First-principles data

Zn5SeTe4 in R-3m, no. 166 was studied in DFT (PBEsol) (remark: doubtful), where its density of states within about 0.2 eV of the Fermi level equals 0.383 states/eV per atom.
MgCdPt2In2 in P-4m2, no. 115 was studied in rMS-RPBEl (remark: doubtful: it includes the strain energy of another functional's geometry), where its formation energy equals -0.47 eV/atom.
Within r2SCAN+D3(BJ), CsRb2MgBr5 in Immm, no. 71 (biaxial ε∥ = +0.75%, (100) plane) is found to have a calculated smallest direct gap of 4.560 eV.
Within DFT (PBEsol), AgCuIn in I4mm, no. 107 ((100) biaxial strain, ε∥ = -4.5%, ε⊥ = 0) (remark: without LO-TO splitting) is found to have a highest zone-center phonon frequency of 202 cm-1.